Calculated properties

monoclinic ZrO2 (P21/c, No. 14), C_O–H_i complex, charge 0, spin 1/2, on the O site with 3 Zr at a mean 2.09 Å, about C1 symmetry, nucleus: Zr with 6 O at 2.10 to 2.24 Å, 1 C at 2.21 Å and 1 H at 2.25 Å, 2.21 Å from the atom with the most spin by DFT-HSE06 (remark: this charge is never the stable one; the isotropic part is numerically unsure by about 3 MHz; the isotropic part lacks core polarization) -> ⁹¹Zr principal hyperfine coupling constant of smallest magnitude -16.9 MHz, ⁹¹Zr principal hyperfine coupling constant of intermediate magnitude -18.4 MHz, largest-magnitude principal value of the ⁹¹Zr hyperfine tensor -30.8 MHz
HfZrO4 (Pc, No. 7), C_O–v_O complex, polar orthorhombic phase, Hf and Zr in alternate (001) planes, charge +3, spin 1/2, on the O site with 1 Hf and 2 Zr at a mean 2.11 Å and the O site with 2 Hf and 1 Zr at a mean 2.11 Å, about C1 symmetry, nucleus: Zr with 7 O at 2.09 to 2.29 Å, 3.18 Å from the atom with the most spin by DFT-HSE06 (remark: the isotropic part is numerically unsure by about 3 MHz; the isotropic part lacks core polarization) -> ⁹¹Zr principal hyperfine coupling constant of smallest magnitude -19.6 MHz, ⁹¹Zr principal hyperfine coupling constant of intermediate magnitude -19.8 MHz, largest-magnitude principal value of the ⁹¹Zr hyperfine tensor -28.3 MHz
ZrSiO4 (I41/amd), vacancy of Zr, charge +1, spin 1/2, about C1 symmetry, nucleus: Zr with 8 O at 2.09 to 2.30 Å, 4.21 Å from the atom with the most spin by DFT-HSE06 (remark: the state is in doubt; the isotropic part is numerically unsure by about 3 MHz; the isotropic part lacks core polarization) -> ⁹¹Zr principal hyperfine coupling constant of smallest magnitude 0.56 MHz, ⁹¹Zr principal hyperfine coupling constant of intermediate magnitude 0.86 MHz, largest-magnitude principal value of the ⁹¹Zr hyperfine tensor 1.10 MHz
quartz (SiO2) (P3221, No. 154), Zr_Si–v_O complex, charge +1, spin 1/2, about C1 symmetry, nucleus: Zr with 3 O at 1.89 Å, part of the defect, 3.03 Å from the atom with the most spin by DFT-HSE06 (remark: this charge is never the stable one; the isotropic part is numerically unsure by about 3 MHz; the isotropic part lacks core polarization) -> ⁹¹Zr principal hyperfine coupling constant of smallest magnitude -237 MHz, ⁹¹Zr principal hyperfine coupling constant of intermediate magnitude -238 MHz, largest-magnitude principal value of the ⁹¹Zr hyperfine tensor -310 MHz